Computed values

| Compound | Space group | Case | Method | Remark | Result |
|---|---|---|---|---|---|
| Mg₂Si₂GeO₈ | C2 | - | GGA-PBEsol | - | lowest ω_opt(Γ) (< 0 if imaginary) 198.6 cm^-1; average high-frequency dielectric constant 3.276; mean long-wavelength refractive index 1.810 |
| Ta2MoGa | P4/mmm | - | HSE06 | - | DOS within ~0.2 eV of EF 0.436 states/eV per atom |
| Ir₃Ga₂Al | P4/mmm | - | r²SCAN-L | - | DOS within ~0.2 eV of EF 0.392 states/eV per atom |
| Y₂O₂Se | P-3m1 | [11-20] axis strained uniaxially by -2% | WC | - | calculated energy gap 1.93 eV |
| AgZnVS4 | I-4 | - | TASK | - | CBM effective mass 0.53 m₀ |
| FeB-type HfSi | - | P = 2.5 GPa | r²SCAN | - | lowest ω_opt(Γ) (< 0 if imaginary) 114.0 cm^-1 |
| Tl₂H₂I₃Br | Fmm2 | under biaxial strain of -1% in the (001) plane | LDA | - | cell volume per atom 28.1 Å³/atom |
| RbLaIn₂Cl₆ | R3 | - | r²SCANh | - | calculated energy gap 4.49 eV |
| PtTe | R3m | - | WC | - | DOS within ~0.2 eV of EF 0.484 states/eV per atom |
| Rb₂TeCl₂Br₄ | I4/m | - | PET-OMat-S (machine-learned potential) | without LO-TO splitting | maximum zone-center phonon frequency (no LO-TO splitting) 243 cm^-1 |
| Mg2ZnCdPt2O8 | Imm2 | -0.5% uniaxial strain along [010] | HSE06 | - | calculated energy gap 2.70 eV |
| LiYSTe | P3m1 | - | HISS | - | calculated energy gap 2.87 eV |
| ordered SrTe₀.₆S₀.₂Se₀.₂ | Cm | - | GGA-PBEsol | - | calculated smallest direct gap 2.016 eV |
| OsSi₄As₄ | P1 | - | PET-OMAD-S (machine-learned potential) | - | lowest ω_opt(Γ) (< 0 if imaginary) 131.2 cm^-1 |
| Pd₃InSn₂ | Cmmm | - | HSE06 | - | DOS within ~0.4 eV of EF 0.241 states/eV per atom |
| CdZnSnSe₄ | I-4 | - | PET-MAD-S 1.6 (machine-learned potential) | - | cell volume per atom 27.5 Å³/atom |